First-principles data

Crystal & Method & Theoretical E$_{gap}$ [eV] \\
\hline
chalcopyrite zinc tin nitride & LAK & 0.67 \\